Compound & Space group & System & Method & Remark & Result \\
\hline
CdHg$_{5}$Te$_{6}$ & P31m, No. 157 & - & DFT-HSE06 & doubtful: the gap is so narrow that the bands may be inverted & harmonic mean of the directional hole effective masses 0.092 mₑ \\
TaVWRu & P4mm, No. 99 & - & DFT (LDA) & - & E$_{f}$ -0.2 eV atom⁻¹ \\
CdZnS2 & Pmc21 & - & evGW@r2SCAN & - & theoretical E$_{g}$ (direct) 3.113 eV \\
KCuCl$_{2}$ & R$\bar{3}$m, No. 166 & - & DFT-PBEsol & - & total (electronic + ionic) dielectric constant 4 \\
Co2C & Pnnm & +2.4% uniaxial strain along [100], other dimensions held & OFR2 & - & theoretical E$_{gap}$ 0.0 eV \\
B2NP & R3m & - & SevenNet-l3i5 (machine-learned potential) & - & stiffness matrix element C44 149.2 GPa; Poisson's ratio ν$_{H}$ in the Hill approximation 0.241; empirical-model Hv 17.49 GPa; longitudinal sound speed in the polycrystalline material 10.10 km s⁻¹; aggregate shear-wave velocity V$_{S}$ 5.899 km s⁻¹; elastic Debye temperature θ$_{D}$ 961.7 K \\
Sc5GaN6 & P2/m & - & DFT-r2SCAN & - & volume 11 Å3/atom \\
Au$_{2}$InAlTe$_{4}$ & I$\bar{4}$, No. 82 & - & OFR2 & doubtful: it includes the strain energy of another functional's geometry & E$_{f}$ -0.3 eV atom⁻¹ \\